DFT results

Formula, Symmetry, Theory, Remark, Excess enthalpy over a mechanical mixture of P3̄m1 K₃NaSe₂O₈ and P3̄m1 K₃NaTe₂O₈ [meV/atom]
trigonal NaK₃TeSeO₈, P3m1, DFT-PBEsol, doubtful: the cell and its end members may not have kept one structure, 5.430